Simulation summary

Ni₂In₃SnO₈ (C2/m) by r2SCAN => net spin moment 0.26 μB/atom
Ag₂Be₉S₁₀ (P4̄m2) by r2SCAN => K0 96 GPa
(120) ordered In₀.₂₅Al₀.₇₅P surface (Pmn2₁) by r2SCAN => surface energy γ 0.85 J/m²
Sr3CaAl2Ir2SbAsO6 (P4mm) by r2SCAN => calculated band gap Eg 0.00 eV
PtHfO4 (Imma) by r²SCAN, quasi-harmonic to first order => αV/3 at room temperature (r2SCAN) 2.6 ppm/K, average linear thermal expansion coefficient from 300 to 1000 K calculated with r2SCAN 4.0 ppm/K, thermodynamic Gruneisen parameter γth at room temperature from the r2SCAN meta-GGA 0.51, thermal pressure coefficient αK_T at room temperature calculated with r²SCAN 1.34 MPa/K
YAlSi₂O₄N₂ (C2/c) by HSE06 => calculated band gap Eg 5.59 eV
HfTaAs₂ (P6̄m2) by Meep, on r²SCAN => dense L/S contrast of the mask 94.5 %, mask ΔBF between two pitches 5.3 nm
3R-CuScO₂, temperature: 300 by Boltzmann equation in r²SCAN => mean ratio of phonon line width to phonon frequency at room temperature (DFT-BTE, r2SCAN) 1.72 %, proportion of κL due to wave-like phonon tunnelling at room temperature (Boltzmann equation, r2SCAN) 0.66 %
MnGeO₄ (P2₁/c), temperature: 300, grain: 20 by r2SCAN => fractional four-phonon contribution to the inverse lifetime of heat-carrying phonons at room temperature from Boltzmann transport theory at the r2SCAN level 2.7 %, Λ50 at room temperature (phonon BTE, r2SCAN) 80.1 nm
SrCuZn₂ (R3̄m) by phonons alone in r²SCAN, at 300 K => electron MFP at room temperature from r²SCAN 6.8 nm
NASICON-type BaZr₄(PO₄)₆ by r2SCAN => ρ_calc 3.40 g cm⁻³, decomposition energy ΔEd (compound minus competing phases) -15 meV atom⁻¹, energy of cohesion 6.27 eV per atom
Ba₂Al₃BS₈ (Pm) by HSE06 => calculated minimum direct band gap 4.50 eV
ordered ZnHf₀.₅Ti₀.₅N₂ (Pmn2₁) by r2SCAN => net spin moment 0.00 μB/atom
(101) BaSbO₃ surface (I4/m) by r2SCAN => VBM depth below vacuum 3.82 eV
SrSe₃ (P4̄2₁m) by r²SCAN+rVV10 => elastic shear modulus 25 GPa, Young's modulus of elasticity 63 GPa
(0001) ordered Ga₀.₅Al₀.₅SiAs surface (P3m1) by r²SCAN+rVV10 (remark: may be polar) => surface energy γ 1.43 J/m²
CuMg₂Se₆ (P2₁/c) by r²SCAN+rVV10 => K0 60 GPa
SrPbHg₆Ti₈O₂₄ (R3̄) by r2SCAN => ρ_calc 8.07 g cm⁻³, decomposition energy ΔEd (compound minus competing phases) 44 meV atom⁻¹, energy of cohesion 5.14 eV per atom
ordered Cd₀.₅Zn₀.₅Sb₂O₄ (P2) by r²SCAN+rVV10 => atomic volume 15.6 A^3/atom
WReB4 (Pmm2) by r2SCAN => attenuation length at a wavelength of 30.4 nm from time-dependent DFT 29.7 nm, attenuation length at a wavelength of 58.4 nm from time-dependent DFT 5.5 nm, 30.4 nm reflectivity calculated with time-dependent DFT 0.58 %, 58.4 nm reflectivity calculated with time-dependent DFT 46.5 %
KCuO₂ (Pmmm) by HSE06 => net spin moment 0.00 μB/atom
Bi₄In₈Ga₄O₂₁ (Cm) by PBEsol => K0 120 GPa
ordered In₀.₅Al₀.₅O (R3̄m) by r2SCAN => ρ_calc 6.16 g cm⁻³, decomposition energy ΔEd (compound minus competing phases) 66 meV atom⁻¹, energy of cohesion 5.31 eV per atom, DOS(EF) 0.00 per eV per atom
LiNbO3-type ZnTiO₃ (R3c) by HSEsol => atomic volume 10.0 A^3/atom
Mo₂Si₂P₅ (R3m) by r²SCAN+D4 => net spin moment 0.00 μB/atom
(101̄0) RbSnBi surface (P6₃mc) by r2SCAN => surface energy γ 0.35 J/m²
La2In2BiSb3 (Pm), (10-3) surface by r²SCAN+rVV10 => surface energy γ 0.79 J/m²
Li₂ScMgSnSb (R3m) by HSE06 => calculated minimum direct band gap 1.37 eV, calculated SOC-corrected band gap 1.26 eV, ρ_calc 3.61 g cm⁻³, decomposition energy ΔEd (compound minus competing phases) 108 meV atom⁻¹
ordered Ga₀.₇₅Al₀.₂₅Se (P3m1) by r2SCAN => K0 22 GPa
Zr₂Mo₃Al (P6₃/mmc) by r2SCAN => ρ_calc 7.69 g cm⁻³, decomposition energy ΔEd (compound minus competing phases) -10 meV atom⁻¹, energy of cohesion 5.58 eV per atom, DOS(EF) 0.79 per eV per atom
TlBa2NbO6 (R-3m) by HSE06 => net spin moment 0.00 μB/atom
Ge₂Te₃ (R3̄) by HSE06 => calculated band gap Eg 1.28 eV